First-principles data

monoclinic AlGaO3
functional: LDA
enthalpy of mixing ΔH_mix from the C2/m end members Ga2O3 and Al2O3: 1.671 meV atom⁻¹